Computed values

According to r²SCAN+U, NbFePbBaO6 in Aem2, no. 39 has a crystallographic density Dx of 7.38 g/cm3 and an E_hull (compound itself excluded from the hull) of 20 meV per atom.
According to DFT-r2SCAN, PtW5C4 in P-6m2, no. 187 has a crystallographic density Dx of 16.77 g/cm3, an E_hull (compound itself excluded from the hull) of 96 meV per atom, a cohesive energy of 7.70 eV atom⁻¹ and a total DOS at the Fermi energy of 0.28 per eV per atom.
According to DFT-r2SCAN, Ba2SrOs3Ir3B6 in F222 has a crystallographic density Dx of 10.97 g/cm3, an E_hull (compound itself excluded from the hull) of 49 meV per atom, a cohesive energy of 6.34 eV atom⁻¹ and a total DOS at the Fermi energy of 0.32 per eV per atom.
At the DFT-r2SCAN level, Zn2CdRb2Se4 in Ibam, no. 72 shows a crystallographic density Dx of 4.69 g/cm3, an E_hull (compound itself excluded from the hull) of 7 meV per atom and a cohesive energy of 2.79 eV atom⁻¹.
At the r²SCAN+rVV10 level, MoTe2 in P21/m, no. 11 shows a crystallographic density Dx of 7.46 g/cm3, an E_hull (compound itself excluded from the hull) of 15 meV per atom, a cohesive energy of 3.96 eV atom⁻¹ and a total DOS at the Fermi energy of 0.212 per eV per atom. Experiment gives MoTe2 (P21/m) a density of 7.67 g/cm³ (β, monoclinic). Experiment gives MoTe2 (P63/mmc) a cohesive energy of 4.05 eV per atom (heats of formation).
According to DFT-r2SCAN, Be2Zr3Ge2 in Immm, no. 71 has a crystallographic density Dx of 6.33 g/cm3, an E_hull (compound itself excluded from the hull) of -40 meV per atom, a cohesive energy of 5.38 eV atom⁻¹ and a total DOS at the Fermi energy of 0.32 per eV per atom.
According to DFT-r2SCAN, CaAl2SiS6 in Cccm has a crystallographic density Dx of 2.26 g/cm3, an E_hull (compound itself excluded from the hull) of 35 meV per atom and a cohesive energy of 4.51 eV atom⁻¹.
At the DFT-r2SCAN level, Mo3Sc2GeB2 in I4cm, no. 108 shows a crystallographic density Dx of 6.91 g/cm3, a cohesive energy of 5.67 eV atom⁻¹ and a total DOS at the Fermi energy of 0.128 per eV per atom.
At the r²SCAN+U level, VGaO4 in C2/m, no. 12 shows a crystallographic density Dx of 4.52 g/cm3 and an E_hull (compound itself excluded from the hull) of 22 meV per atom.
At the r²SCAN+U level, CrVO3 in R3c shows a crystallographic density Dx of 5.05 g/cm3 and an E_hull (compound itself excluded from the hull) of 8 meV per atom.
According to DFT-r2SCAN, Sr2Ge in Fm-3m, no. 225 has a crystallographic density Dx of 3.68 g/cm3, an E_hull (compound itself excluded from the hull) of 7 meV per atom and a cohesive energy of 3.13 eV atom⁻¹.
According to r²SCAN+rVV10, Tl4Ge8S3 in P-3m1, no. 164 has a crystallographic density Dx of 6.39 g/cm3 and a cohesive energy of 3.60 eV atom⁻¹.
At the DFT-PBEsol level, Be12Cu2Pt3Hf in Imm2, no. 44 shows a crystallographic density Dx of 9.34 g/cm3, an E_hull (compound itself excluded from the hull) of 26 meV per atom and a total DOS at the Fermi energy of 0.05 per eV per atom.
At the DFT-r2SCAN level, IrPdIn2 in Fm-3m shows a crystallographic density Dx of 12.80 g/cm3, an E_hull (compound itself excluded from the hull) of 59 meV per atom, a cohesive energy of 4.35 eV atom⁻¹ and a total DOS at the Fermi energy of 0.47 per eV per atom.
At the DFT-r2SCAN level, Sr2Al2TiGeO6(BO3)2 in P-3 shows a crystallographic density Dx of 4.00 g/cm3, an E_hull (compound itself excluded from the hull) of 35 meV per atom and a cohesive energy of 6.26 eV atom⁻¹.
At the DFT-r2SCAN level, W6ZrLi8N12 in C2/m, no. 12 shows a crystallographic density Dx of 9.48 g/cm3, an E_hull (compound itself excluded from the hull) of -37 meV per atom and a cohesive energy of 5.53 eV atom⁻¹.